First-principles data

## α-quartz GeO2 in P3121, interstitial H
DFT-r2SCAN results
remark: this charge state isn't settled
r_min(H–O), charge state q = +1: 1.02 Å
r_min(H–O), charge state q = 0: 1.00 Å
r_min(H–Ge), charge state q = -1: 1.52 Å

## rutile TiO2 in P42/mnm, interstitial H
DFT-HSE06 results
r_min(H–O), charge state q = +1: 0.97 Å
r_min(H–O), charge state q = 0: 0.97 Å

## bixbyite In₂O₃ in Ia-3, No. 206, hydrogen in an interstitial position
DFT-HSE06 results
r_min(H–O), charge state q = +1: 0.99 Å